Simulation summary

## Ge2Rh3Sc3Si (No. 189)
r²SCAN results
reflectance (450 nm): 46 %
reflectance (550 nm): 43 %
reflectance (633 nm): 48 %
reflectance (650 nm): 49 %

## CdPd4Sc3 (No. 166)
r²SCAN results
reflectance (450 nm): 28 %
reflectance (550 nm): 40 %
reflectance (633 nm): 51 %
reflectance (650 nm): 56 %

## Mo4Sc2Si5 (No. 72)
r²SCAN results
reflectance (450 nm): 51 %
reflectance (550 nm): 52 %
reflectance (633 nm): 52 %
reflectance (650 nm): 51 %

## AuGa3Y2 (No. 69)
r²SCAN results
reflectance (450 nm): 45 %
reflectance (550 nm): 47 %
reflectance (633 nm): 54 %
reflectance (650 nm): 56 %